[a learned potential, harmonic, on a structure that the potential relaxed and DFT didn't] strontium yttrium telluride SrY₂Te₄ [#12]: lowest optical phonon at Γ (negative if imaginary) by a learned potential = 62 cm⁻¹, highest phonon at Γ without the LO shift by a learned potential = 196 cm⁻¹, lowest phonon among the waves that double the cell (negative if imaginary) by a learned potential = 25 cm⁻¹, most imaginary phonon (negative, or 0 if there is none) by a learned potential = 0 cm⁻¹, top of the phonon spectrum by a learned potential = 208 cm⁻¹, mean phonon frequency by a learned potential = 110 cm⁻¹
[PET-OMat, harmonic, on a structure that the potential relaxed and DFT didn't] WNiRu [P-6m2]: lowest optical phonon at Γ (negative if imaginary) by a learned potential = 52 cm⁻¹, highest phonon at Γ without the LO shift by a learned potential = 245 cm⁻¹, lowest phonon among the waves that double the cell (negative if imaginary) by a learned potential = 28 cm⁻¹, most imaginary phonon (negative, or 0 if there is none) by a learned potential = 0 cm⁻¹, top of the phonon spectrum by a learned potential = 257 cm⁻¹, mean phonon frequency by a learned potential = 169 cm⁻¹
[PET-MAD, harmonic, on a structure that the potential relaxed and DFT didn't] strontium aluminum boride SrAl₃B [#99]: lowest optical phonon at Γ (negative if imaginary) by a learned potential = 20 cm⁻¹, highest phonon at Γ without the LO shift by a learned potential = 1066 cm⁻¹, lowest phonon among the waves that double the cell (negative if imaginary) by a learned potential = 10 cm⁻¹, most imaginary phonon (negative, or 0 if there is none) by a learned potential = 0 cm⁻¹, top of the phonon spectrum by a learned potential = 1066 cm⁻¹, mean phonon frequency by a learned potential = 288 cm⁻¹
[PET-MAD, harmonic, on a structure that the potential relaxed and DFT didn't] strontium tantalum phosphide Sr₂TaP₂ [#59]: lowest optical phonon at Γ (negative if imaginary) by a learned potential = 38 cm⁻¹, highest phonon at Γ without the LO shift by a learned potential = 310 cm⁻¹, lowest phonon among the waves that double the cell (negative if imaginary) by a learned potential = 19 cm⁻¹, most imaginary phonon (negative, or 0 if there is none) by a learned potential = 0 cm⁻¹, top of the phonon spectrum by a learned potential = 312 cm⁻¹, mean phonon frequency by a learned potential = 165 cm⁻¹